| crystal | symmetry | theory | remark | alloy formation enthalpy from the R-3 parent compounds KSbO3 and KBiO3 [meV per atom] |
|---|---|---|---|---|
| K2BiSbO6 | R3, no. 146 | PBE+D3(BJ) | doubtful: it includes the strain energy of another functional's geometry | 2.3 |